Simulation summary

| compound | functional | d(O_ads–Cu_surf), shortest [Å] | d(C_ads–Cu_surf), shortest [Å] | longest O-C bond length in the adsorbate [Å] | longest C–C bond in the adsorbed species [Å] | d_C–F of the adsorbed species [Å] |
|---|---|---|---|---|---|---|
| CF2C(O)CC(O)O on the (111) surface of copper | rev-vdW-DF2 | 2.01 | 1.97 | 1.36 | 1.49 | 1.31 |